transition-state theory on ωB97M-V//r2SCAN+rVV10 gives the reaction Ru(chd)(CO)3 → Ru(chd)(CO)2* + CO (Ru(chd)(CO)3 = tricarbonyl(1,3-cyclohexadiene)ruthenium) at a full inhibitor layer of acetic acid (bound by AcOH + OH* → C2H3O2* + H2O; 0.7 per nm²) on amorphous SiO2 with a methylated surface, used as a model of SiOCH, having 2.8 Si-CH3 and 1.4 OH per square nanometer (1.45 nm² cell, gas at 10 Pa) (remark: not checked against measurements; an unconfirmed saddle; one patch of a glass that a learned potential made; the slab may have a lower form; with estimated vibrations) a log10 of the net rate per site in s⁻¹, ignoring competing reactions (150 °C) of -10.2, a log10 of the net rate per site in s⁻¹, ignoring competing reactions (250 °C) of -8.4 and a log10 of the net rate per site in s⁻¹, ignoring competing reactions (350 °C) of -7.1.